{"compound": "c-boron nitride", "system": "B vacancy neighboring an O atom occupying a N lattice site (V_B–O_N), charge -1, spin 1/2, about Cs symmetry, nucleus: B with 4 N at 1.51 to 1.59 Å, 1.51 Å from the atom with the most spin", "method": "r2SCAN on HSE06 geometries", "remark": "in a test radical the isotropic part was over 25% off the all-electron value", "isotropic ¹¹B hyperfine coupling constant [MHz]": -19.9, "axial part b of the boron-11 hyperfine tensor (where A∥ = a + 2b) [MHz]": 2.27}
{"compound": "gallium nitride", "system": "F in an interstitial position neighboring a B atom occupying a Ga lattice site (Fᵢ–B_Ga), charge 0, spin 1/2, about Cs symmetry, nucleus: B with 1 F at 1.38 Å and 3 N at 1.62 to 1.63 Å, part of the defect, 3.38 Å from the atom with the most spin", "method": "DD-PBE0 on HSE06 geometries", "isotropic ¹¹B hyperfine coupling constant [MHz]": 8.57, "axial part b of the boron-11 hyperfine tensor (where A∥ = a + 2b) [MHz]": 2.64, "CQ(¹¹B) [MHz]": 0.73, "local spin population from Voronoi analysis [electrons]": 0.012}
{"compound": "wurtzite AlN", "space_group": "P63mc", "system": "B on Al's site next to Ca on Al's site, charge 0, spin 1/2, about Cs symmetry, nucleus: B with 3 N at 1.44 to 1.54 Å, part of the defect, 2.84 Å from the atom with the most spin", "method": "HSE06 hybrid DFT", "remark": "in a test radical the isotropic part was over 25% off the all-electron value", "isotropic ¹¹B hyperfine coupling constant [MHz]": 0.41, "axial part b of the boron-11 hyperfine tensor (where A∥ = a + 2b) [MHz]": 0.58}
{"compound": "4H-SiC", "space_group": "P63mc", "system": "B on Si's site next to Mg on Si's site, 4H polytype, charge -2, spin 1/2, on the quasi-cubic site of Si and the quasi-cubic site of Si, about C1 symmetry, nucleus: B with 4 C at 1.67 to 1.78 Å, part of the defect, 1.67 Å from the atom with the most spin", "method": "DD-PBE0 on HSE06 geometries", "isotropic ¹¹B hyperfine coupling constant [MHz]": -18.7, "axial part b of the boron-11 hyperfine tensor (where A∥ = a + 2b) [MHz]": 1.24, "CQ(¹¹B) [MHz]": -0.52, "local spin population from Voronoi analysis [electrons]": -0.003}